Crystal, Symmetry, Theory, Atomic volume [Å3/atom]
Ge2Si3, C2/m, r2SCAN meta-GGA, 21.1